Calculated properties

hexagonal ordered Ti₂In₀.₅Al₀.₅C in P-6m2, hexagonal | PET-OMAD-S (machine-learned potential) | bulk elastic modulus 130 GPa
trigonal Zn₆S₅Se in P3m1, trigonal, biaxial ε∥ = -3%, (0001) plane | DFT-PBEsol | V/N 18.9 Å³/atom
rhombohedral YGa₄N₅ in R-3m, rhombohedral | SevenNet-0 (machine-learned potential) | ΔHf -0.33 eV/atom
LiAgF2 in R-3m, -2% uniaxial strain along [1-100] | PBE0@PBE | theoretical Eg 3.91 eV
Ti3GeO8 in C2 | DFT-PBEsol | average distance from the Ti site to its 4 nearest neighbors 1.802 Å
FeCo2 in C2/m, +1.5% uniaxial strain along [001] | DFT-PBEsol | longest Co bond length in the first coordination shell 2.568 Å | strain averaged over the two transverse directions -0.470 %
B20 ruthenium monosilicide | MACE-MPA-0 (machine-learned potential) | V/N 13.2 Å³/atom
Mn3Co3AsSbP in P-6, at 5 GPa | PET-OMat-S (machine-learned potential) | V/N 12.8 Å³/atom
cubic perovskite NaGeI₃ | DFT (LDA) | V/N 37.6 Å³/atom
MgZn5Se6 in R3 | MACE-MPA-0 (machine-learned potential) | bulk elastic modulus 54 GPa
tetragonal Ge₃SSeTe in I4mm, tetragonal | DFT-PBEsol | ΔHf -0.16 eV/atom
Ag2ZnGeH8 in P3m1 | AM05 | D(E) averaged from about 0.4 eV below to about 0.4 eV above EF 0.111 states/eV per atom
Pb2TiZrO6 in Amm2 | MACE-MPA-0 (machine-learned potential) (remark: doubtful: it relaxed to a cell whose proportions differ from the given one's by over 8%) | bulk elastic modulus 65 GPa [experimental value: PbZr0.5Ti0.5O3 (alloy): bulk modulus = 76 GPa (ceramic, sample possibly porous)]
monoclinic ordered In₀.₇₅Ga₀.₂₅N in Pm, monoclinic, biaxial ε∥ = +2%, (001) plane | DFT-r2SCAN | E_strain 8.661 meV/atom | average of the two in-plane principal stresses (tension taken as positive) 4.918 GPa
HfZr in P-6m2, +2% biaxial strain in the (0001) plane | DFT-PBEsol | D(E) averaged from about 0.2 eV below to about 0.2 eV above EF 0.886 states/eV per atom | ⟨vF⟩ 3.200 10⁵ m/s | average of the two in-plane principal stresses (tension taken as positive) 3.474 GPa
cubic calcium chloride (CaCl₂) in Fm-3m, cubic | GW (G₀W₀@PBE) | theoretical Eg 7.62 eV [experimental value: CaCl2 (Pnnm): band gap = 10.5 eV (single crystal, XPS and quantum yield)]